DFT results

Within transition-state theory with Eckart tunneling on PBE0-D3(BJ)//ωB97X-D3(BJ), the gas-phase reaction of Nb((CH₃)₃CN)(N(CH₃)₂)3 with H₂O to form the addition product Nb((CH₃)₃CNH)(N(CH₃)₂)3(OH) (remark: not checked against measurements; may be far slower at low pressure) is found to have a log10 of the rate constant in cm³ molecule⁻¹ s⁻¹ (100 °C, high-pressure limit) of -17.0, a log10 of the rate constant in cm³ molecule⁻¹ s⁻¹ (200 °C, high-pressure limit) of -16.3, a log10 of the rate constant in cm³ molecule⁻¹ s⁻¹ (300 °C, high-pressure limit) of -15.8 and a log10 of the rate constant in cm³ molecule⁻¹ s⁻¹ (400 °C, high-pressure limit) of -15.4.
Within r2SCAN, an In atom (bonded to 5 O; to 6 O without the defect; 2.65 Å from the defect) at an O vacancy holding one H (charge -1; as H on metal; the missing O was bonded to 2 In and 2 Zn; nearest metals Zn at 1.7 Å, Zn at 1.9 Å, In at 2.7 Å, In at 2.7 Å and Ga at 3.2 Å) in amorphous InGaZnO4 (cooled at 270 K/ps) (remark: not checked against measurements; a learned potential made the glass; metals trap two of the electrons, and in HSE06 such forms are almost never as stable as charge +1; includes a lasting rearrangement of the glass; without the cell's charged background, about 0.2 eV higher per unit of positive charge; with the core hole its sign may differ) is found to have an initial-state In 1s binding-energy shift (relative to its element's mean in the defect-free film) of 0.17 eV and an initial-state In 1s binding-energy shift (relative to the same atom without the defect) of 0.17 eV.
Within LDA on r²SCAN+rVV10 geometries, an M-phase (P21/c) Hf₀.₅Zr₀.₅O₂ (001) film with 6 layers of metal ions and vacuum on both sides (alternating Hf and Zr planes, 3 H₂O adsorbed per 27 Å² cell on each surface) (remark: the same calculation in r2SCAN+rVV10 missed its lab check) is found to have a surface energy (mean of both faces, relative to the crystal and free H2O at 0 K) of -1.03 J/m² and an energy change from the bare film (per H2O taken up, negative if favorable) of -1.623 eV.
Within PBE0-D3(BJ) on r²SCAN+rVV10 geometries, one Kr atom in a-Al₂O₃ (lowest-energy site in one cell, centered 2.25 Å from the nearest atom of the pristine glass, shortest contact Kr–O 2.58 Å) (remark: not checked against measurements; a learned potential made the glass) is found to have a solution energy (from the free gas, negative if bound) of 1.60 eV.
Within HSE06 on r²SCAN geometries, a Ga atom (neighbours O at 1.90, 1.90, 1.92 and 1.98 Å; H at 1.67 Å; nearest metal Ga at 2.74 Å; 1.67 Å from the defect) at an O vacancy holding two H (charge 0; as two H on metals; the missing O was bonded to 4 Ga; nearest metals Ga at 1.8 Å, Ga at 2.1 Å, Ga at 2.2 Å, Ga at 2.3 Å and Ga at 3.2 Å) in amorphous Ga₂O₃ (remark: such values missed their lab check; a learned potential made the glass) is found to have a quadrupole coupling C_Q of ⁷¹Ga of 12.6 MHz and a field-gradient asymmetry η of 0.49.
interstitial C at the coincidence interface of Al-terminated θ-CuAl2(001) with Ti(0001) (areal solute density 1/1.08 nm⁻², commensurate 3:15 surface cells, θ = 15°, ε(Ti) = 0.1%, -3.6%) was studied in RPBE (remark: the same calculation in r2SCAN missed its lab check; an idealized interface, with no sites tried inside the Ti; the partner has distorted; the interface was relaxed in a higher electronic state; the conductor would break within itself first), where its Rice-Wang change in the work of separation per solute atom (negative if embrittling) (solute on the Ti fracture surface) equals 0.18 eV.
An interstitial ruthenium atom (Ruᵢ) in rhombohedral MoS₂ was studied in r²SCAN+rVV10 with HSE06 band edges (remark: a lower state may be missing; a charge may not be stable), where its lowest stable charge equals -2 e.
Within ωB97M-V//ωB97X-D3(BJ), the gas-phase dissociative ionization e⁻ + MoF2(NH2) → MoF2⁺ + NH2 + 2 e⁻ (remark: not checked against measurements) is found to have a thermochemical threshold energy at 0 K of 12.42 eV.
A hydroxyl's O at interstitial H (charge +1) in amorphous In-Ga-O with In:Ga = 2:1 was studied in r2SCAN (remark: such values missed their lab check; a learned potential made the glass; some sites include a lasting rearrangement of the glass), where its size of the quadrupole coupling C_Q of ¹⁷O (mean over 8 sites) equals 5.05 MHz, its size of the quadrupole coupling C_Q of ¹⁷O (lowest of 8 sites) equals 3.44 MHz, its size of the quadrupole coupling C_Q of ¹⁷O (highest of 8 sites) equals 7.31 MHz, its scatter (1σ) of the size of the quadrupole coupling C_Q of ¹⁷O (over 8 sites) equals 1.16 MHz, its size of the quadrupole coupling C_Q of ¹⁷O (mean over the 3 sites where it's bonded to 3 In) equals 4.58 MHz and its size of the quadrupole coupling C_Q of ¹⁷O (mean over the 3 sites where it's bonded to 1 In and 2 Ga) equals 4.74 MHz.
the reaction Al(EtCp)(CH3)* → Al(EtCp)* + CH3* on Al/Co-terminated CoAl(110) was studied in optB88-vdW//rev-vdW-DF2 (remark: this method puts whole depositions too far uphill), where its reaction energy (each species adsorbed separately) equals 0.08 eV.
gaseous GaI⁺ (doublet, cation of: gallium monoiodide) was studied in ωB97X-D3(BJ) (remark: the ion may have a lower form), where its Ga-I distance equals 2.441 Å.
Within one-shot HSE06 on r²SCAN+rVV10 orbitals and geometries, an M-phase (P21/c) ZrO₂ (1̄01) film with 8 layers of metal ions and vacuum on both sides (1 HF adsorbed on each surface per 35 Å² cell) (remark: this method missed its lab check; sensitive to the arrangement of H; the k-mesh can miss a band edge) is found to have an ionisation energy (from the bulk band edge, mean of both faces) of 8.35 eV.
Within harmonic transition-state theory on RPBE//rev-vdW-DF2, the reaction AlH2(iPr-amd)* → AlH2* + iPr-amd* on Cu(111) (iPr-amd: N,N'-diisopropylacetamidinate) (remark: only an estimate, as no saddle converged) is found to have a log10 of the forward rate constant in s⁻¹ (200 °C) of -20.1, a log10 of the forward rate constant in s⁻¹ (300 °C) of -14.7, a log10 of the forward rate constant in s⁻¹ (400 °C) of -10.9, a log10 of the backward rate constant in s⁻¹ (300 °C, per site at unit coverages) of 3.4 and a log10 of the reaction probability per collision from the gas (300 °C) of -28.8.
Palladium replacing hafnium (Pd_Hf) in monoclinic HfO₂ (P2₁/c) (atoms exchanged with reservoirs of the pure elements) was studied in r²SCAN with HSE06 band edges (remark: not checked against measurements), where its formation energy with Fermi level in mid gap equals 10.51 eV and its most stable charge with Fermi level in mid gap equals -2 e.
A C atom (bonded to H, 2 C and Ru; one of 2 alike) of intact adsorbed RuCp2 on clean Mo(110) surface (adsorbed at an areal density of 0.89/nm²) was studied in r²SCAN+rVV10 (remark: partly dissociated, with a bond stretched by over 18%), where its bond length C-H equals 1.08 Å, its shortest bond length C-C equals 1.41 Å, its longest bond length C-C equals 1.46 Å, its bond length C-Ru equals 2.22 Å and its height above the adsorbate-free surface's top heavy atom equals 3.4 Å.
Within HSE06 on r²SCAN geometries, an In atom (neighbours O at 2.13, 2.13, 2.13, 2.15 and 2.21 Å; nearest metal In at 3.16 Å; 2.47 Å from the defect) at an O vacancy (charge +2; the missing O was bonded to 3 In; nearest metals In at 2.5 Å, In at 2.9 Å, In at 3.2 Å, In at 3.6 Å and In at 3.8 Å) in amorphous In₂O₃ (remark: such values missed their lab check, which had only other elements; a learned potential made the glass; includes a lasting rearrangement of the glass) is found to have a quadrupole coupling C_Q of ¹¹⁵In of 299 MHz and a field-gradient asymmetry η of 0.36.
Within PBE0-D3(BJ)//ωB97X-D3(BJ), dissociative ionization of gas-phase MoF₂Cl₂ by electron impact to give MoF₂Cl⁺ + Cl + 2e⁻ (remark: not checked against measurements) is found to have a thermochemical threshold energy at 0 K of 12.60 eV.
clean NiAl(110) with adsorbed TiBr₄ (non-dissociative adsorption, θ = 1.08 nm⁻²) was studied in r²SCAN+rVV10, where its shortest bond from adsorbate Br to surface Al equals 2.62 Å, its shortest bond from adsorbate Ti to surface Ni equals 2.26 Å and its largest change in Br-Ti bond length on adsorption equals 0.214 Å.
Within HSE06, CaMg2 (P63/mmc) (r2SCAN structure) is found to have a product ρλ of resistivity and mean free path (constant mean free path, along a) of 17.4 ×10⁻¹⁶ Ω m², a product ρλ of resistivity and mean free path (constant mean free path, along c) of 15.7 ×10⁻¹⁶ Ω m² and a product ρλ of resistivity and mean free path (constant mean free path, from the conductivity's mean over directions) of 16.8 ×10⁻¹⁶ Ω m².
V_O with 2 added F near the a-Al₂O₃/a-InGaZnO₄ interface (2.0 Å deep in a-Al₂O₃, measured from interface 1) was studied in HSE06 (remark: one site in one model; a lower structure may be missing; not checked against measurements), where its passivation reaction energy (negative if exothermic) exchanging atoms with F2 molecules (Fermi level at mid-gap of amorphous InGaZnO4) equals -5.50 eV and its passivation reaction energy (negative if exothermic) from 2 HF, releasing H2 (Fermi level at mid-gap of amorphous InGaZnO4) equals 0.31 eV.
The etch step *AuF2 + *F → AuF3(g) (the Au is an adatom, and takes F from the terrace) on Au(111) with its terrace covered by 7.7 F per nm² (1.16 nm² supercell) was studied in r²SCAN+rVV10 (remark: not checked against measurements; a higher saddle may lie on the way; a lower path may exist), where its overall barrier (largest rise from any state to a later one, desorption included) equals 2.35 eV.
An In atom (bonded to 6 O at 2.09 to 2.52 Å) in amorphous In-Zn-O with In:Zn = 1:1 (quenched sample no. 2, free of defects) was studied in r²SCAN with semicore states (remark: such values missed their lab check, which had only other elements; a learned potential made the glass), where its quadrupole coupling C_Q of ¹¹⁵In equals -243 MHz.
Within RPBE//r²SCAN+rVV10, the etch step (*Ge)2(*GeH)GeH + H2(g) → (*Ge)(*GeH)GeH2 + *GeH (H2 breaking the Ge-Ge back bond) on Ge(100)(2×1) with two H atoms per dimer (one on each Ge) (cell area 1.28 nm²) (remark: not checked against measurements) is found to have an adsorption energy before reaction (negative if bound) of 0.07 eV and a reaction energy (from the separated reactants to the product) of 0.98 eV.
Pt2Mo-type VNi2 (Immm) was studied in TASK (remark: not checked against measurements), where its ballistic conductance per area (across the (001) plane) equals 0.604 ×10¹⁵ S/m², its ballistic conductance per area (across the (100) plane) equals 1.49 ×10¹⁵ S/m², its ballistic conductance per area (across the (010) plane) equals 1.18 ×10¹⁵ S/m², its ballistic conductance per area (across the (110) plane) equals 1.38 ×10¹⁵ S/m², its ballistic conductance per area (across the (101) plane) equals 1.42 ×10¹⁵ S/m² and its ballistic conductance per area (across the (011) plane) equals 1.09 ×10¹⁵ S/m².